| Formula | Symmetry | System | Method | Plasma energy of the free electrons [eV] |
|---|---|---|---|---|
| Li2AuSn | F-43m | - | r²SCAN, from the optical spectrum | 6.81 |
| cubic perovskite BaNbO3 | Pm-3m | - | r²SCAN, from the optical spectrum | 4.67 |
| LiTi6N8 | Fm-3m | - | r²SCAN, from the optical spectrum | 4.76 |
| LiMg4Cu4Ge4 | P-43m | wavelength: 633, thickness: 10 | PBEsol, from the optical spectrum | 5.84 |
| Ba8O7 | R-3m | - | r²SCAN, from the optical spectrum | 1.76 |
| cubic SrTaO3 | - | - | r²SCAN, from the optical spectrum | 5.01 |
| Ba16NiZn2Si29 | Pmm2 | wavelength: 633, thickness: 10 | r²SCAN+rVV10, from the optical spectrum | 2.79 |
| Ti3O5 | Cmcm | - | r²SCAN, from the optical spectrum | 1.17 |